First-principles data

| Crystal | Symmetry | Theory | Result |
|---|---|---|---|
| C₆H₁₄N₄O₈S₂ | Cc, no. 9 | r2SCAN+rVV10 | mean Bader basin volume (C) 9.5 Å³; mean Bader basin volume (H) 2.7 Å³; mean Bader basin volume (O) 16.3 Å³; mean Bader basin volume (N) 13.5 Å³; mean Bader basin volume (S) 3.6 Å³ |
| C₅H₅Cl₂Ru | C2/c, no. 15 | r2SCAN+rVV10 | mean Bader basin volume (Ru) 14.6 Å³; mean Bader basin volume (C) 10.2 Å³; mean Bader basin volume (H) 5.8 Å³; mean Bader basin volume (Cl) 29.7 Å³ |
| La3FeO7 | Cmcm | r2SCAN+U | mean Bader basin volume (La) 18.0 Å³; mean Bader basin volume (Fe) 6.6 Å³; mean Bader basin volume (O) 13.4 Å³ |
| AgK₂PSe₄ | Fddd, no. 70 | r2SCAN+rVV10 | mean Bader basin volume (K) 22.2 Å³; mean Bader basin volume (Ag) 24.9 Å³; mean Bader basin volume (P) 14.8 Å³; mean Bader basin volume (Se) 36.3 Å³ |
| BaSrYWO6 | P2 | r2SCAN+U | mean Bader basin volume (Ba) 22.3 Å³; mean Bader basin volume (Sr) 17.2 Å³; mean Bader basin volume (Y) 11.9 Å³; mean Bader basin volume (W) 9.5 Å³; mean Bader basin volume (O) 14.0 Å³ |
| C₂₀H₁₉F | P1̄, no. 2 | r2SCAN+rVV10 | mean Bader basin volume (C) 9.8 Å³; mean Bader basin volume (H) 6.6 Å³; mean Bader basin volume (F) 15.3 Å³ |
| Ga₂SiS | I4̄2d, no. 122 | r2SCAN | mean Bader basin volume (Ga) 17.8 Å³; mean Bader basin volume (Si) 23.6 Å³; mean Bader basin volume (S) 26.8 Å³ |
| NiAs-type chromium antimonide | P6₃/mmc, no. 194 | r2SCAN | mean Bader basin volume (Cr) 13.0 Å³; mean Bader basin volume (Sb) 28.8 Å³ |
| Mg6Sn3Bi | Cmc21 | r2SCAN | mean Bader basin volume (Mg) 8.7 Å³; mean Bader basin volume (Sn) 53.1 Å³; mean Bader basin volume (Bi) 56.3 Å³ |
| Pt₂Zr₂Sr | I4/mmm, no. 139 | r2SCAN | mean Bader basin volume (Sr) 19.7 Å³; mean Bader basin volume (Zr) 16.4 Å³; mean Bader basin volume (Pt) 33.3 Å³ |
| AlCaSi | P6₃/mmc, no. 194 | r2SCAN | mean Bader basin volume (Ca) 14.5 Å³; mean Bader basin volume (Al) 13.7 Å³; mean Bader basin volume (Si) 38.0 Å³ |
| Mn3Al2Si3 | P-1 | r2SCAN | mean Bader basin volume (Mn) 14.0 Å³; mean Bader basin volume (Al) 6.9 Å³; mean Bader basin volume (Si) 15.3 Å³ |
| K2NiCrSe4 | Fddd | r2SCAN+rVV10 | mean Bader basin volume (K) 21.3 Å³; mean Bader basin volume (Ni) 13.7 Å³; mean Bader basin volume (Cr) 11.4 Å³; mean Bader basin volume (Se) 34.8 Å³ |
| AgBa₄ | P4/nbm, no. 125 | r2SCAN | mean Bader basin volume (Ba) 54.2 Å³; mean Bader basin volume (Ag) 53.4 Å³ |
| KRb₂CsCl₄ | P2/m, no. 10 | r2SCAN+rVV10 | mean Bader basin volume (Cs) 38.1 Å³; mean Bader basin volume (Rb) 29.0 Å³; mean Bader basin volume (K) 23.1 Å³; mean Bader basin volume (Cl) 40.0 Å³ |
| Y₅Te₈ | C2/m, no. 12 | r2SCAN+rVV10 | mean Bader basin volume (Y) 16.3 Å³; mean Bader basin volume (Te) 47.6 Å³ |
| ZnSb₂ | P4₃2₁2, no. 96 | r2SCAN+rVV10 | mean Bader basin volume (Zn) 19.6 Å³; mean Bader basin volume (Sb) 36.2 Å³ |
| Y₂LaCs₃S₆ | C2/m, no. 12 | r2SCAN+rVV10 | mean Bader basin volume (Cs) 35.9 Å³; mean Bader basin volume (La) 21.3 Å³; mean Bader basin volume (Y) 14.8 Å³; mean Bader basin volume (S) 33.3 Å³ |
| In₃Ti₂Zr₄C₃ | C2/c, no. 15 | r2SCAN | mean Bader basin volume (Zr) 14.3 Å³; mean Bader basin volume (Ti) 10.8 Å³; mean Bader basin volume (In) 28.1 Å³; mean Bader basin volume (C) 14.6 Å³ |
| IrRhNi₂Co | P2₁/m, no. 11 | r2SCAN | mean Bader basin volume (Co) 10.3 Å³; mean Bader basin volume (Ni) 10.6 Å³; mean Bader basin volume (Rh) 13.9 Å³; mean Bader basin volume (Ir) 15.6 Å³ |
| LuCoC₂O₆ | R3̄, no. 148 | r2SCAN+U | mean Bader basin volume (Lu) 12.0 Å³; mean Bader basin volume (Co) 12.3 Å³; mean Bader basin volume (C) 3.0 Å³; mean Bader basin volume (O) 12.8 Å³ |
| CePaN2 | R-3m | r2SCAN | mean Bader basin volume (Ce) 19.5 Å³; mean Bader basin volume (Pa) 17.8 Å³; mean Bader basin volume (N) 13.0 Å³ |
| Cr₂F₇ | Imma, no. 74 | r2SCAN+U | mean Bader basin volume (Cr) 7.0 Å³; mean Bader basin volume (F) 14.1 Å³ |
| manganese gallium selenide | I4̄2m, no. 121 | r2SCAN | mean Bader basin volume (Mn) 15.4 Å³; mean Bader basin volume (Ga) 14.6 Å³; mean Bader basin volume (Se) 32.5 Å³ |